Computed values

When a Si dangling bond (backed by three Si) near the interface of Al2O3 on Si(001) (0.5 Å into the Si from interface 2, the lower (001) face of Si against Al2O3, total charge 0, reaction: among the atoms of Si• + HCl, a step that breaks O-H) is calculated with r2SCAN+rVV10 (remark: one path at one site in one model; a more direct path may be much lower; more than one step, with one saddle converged; not checked against measurements), the transition-state energy relative to the isolated neutral dangling bond and gas-phase HCl is 0.34 eV.